Computed values

Q: What does r²SCAN give for vacancy-mediated In diffusion in tantalum aluminum carbide (Ta₂AlC) [P6₃/mmc, No. 194] (replacing aluminum, with an aluminum-site vacancy as its partner)?
A: The local magnetic moment on In in the most stable configuration is 0 μ_B, the relaxation volume in the lowest-energy state is 4.2 Å³, the minimum In-Ta distance in the ground state is 2.83 Å and the minimum In-Al distance in the ground state is 2.99 Å.